First-principles data

aluminum (space group R-3m) by PBEsol => ρ 2.770 g/cm^3, mean nearest-neighbor separation 2.831 Å, a-axis lattice constant 2.846 Å, lattice parameter c 6.917 Å, mean first-shell distance ⟨R⟩ for the Al site 2.836 Å; vs experimental value: Al (Fm-3m): density = 2.7 g/cm³ (cast)
Sc3BrCl2I6 (space group Cm) by r2SCAN+D3(BJ) => ρ 3.440 g/cm^3, mean nearest-neighbor separation 2.526 Å, a-axis lattice constant 13.82 Å, b 13.22 Å, lattice parameter c 6.114 Å, conventional unit-cell parameter β 115.2 °
CaMgPt2Al (space group I-4m2) by r2SCAN => ρ 8.226 g/cm^3, mean nearest-neighbor separation 2.700 Å, a-axis lattice constant 4.103 Å, lattice parameter c 11.55 Å, mean Mg-site bond distance (CN = 8) 2.739 Å
KSbTe2 (space group P4mm) by PBEsol => ρ 4.494 g/cm^3, mean nearest-neighbor separation 2.967 Å, a-axis lattice constant 4.418 Å, mean K-site bond distance (CN = 6) 3.540 Å
CdIn4As4S (space group R3m) by r2SCAN => ρ 5.367 g/cm^3, mean nearest-neighbor separation 2.601 Å, a-axis lattice constant 4.296 Å, lattice parameter c 52.46 Å, mean As-site bond distance (CN = 4) 2.634 Å
LaFeMoC2 (space group I-4m2) by r2SCAN => ρ 7.625 g/cm^3, mean nearest-neighbor separation 2.272 Å, average nearest-neighbor distance around Fe (CN = 4) 2.099 Å, average nearest-neighbor distance around Mo (CN = 4) 2.099 Å
Ca2AgAu (space group Fm-3m) by r2SCAN => ρ 6.608 g/cm^3, mean nearest-neighbor separation 3.155 Å, a-axis lattice constant 7.287 Å, mean Ag-site bond distance (CN = 8) 3.155 Å
nickel monoaluminide (space group P2_13) by r2SCAN => ρ 5.931 g/cm^3, mean nearest-neighbor separation 2.389 Å, a-axis lattice constant 4.578 Å, mean Al-site bond distance (CN = 13) 2.627 Å; vs experimental value: NiAl (Pm-3m): density = 5.88 g/cm³ (polycrystal, 99.5% dense, field-sintered)